We ran GW (G0W0@PBE) on 2H-CuAlO2 ((0001) biaxial strain, ε = +2.4%) and found that its calculated bandgap is 3.12 eV. When a sheet of SnSe (+1.2% biaxial strain in its plane) is calculated with PBE, the calculated bandgap is 1.04 eV.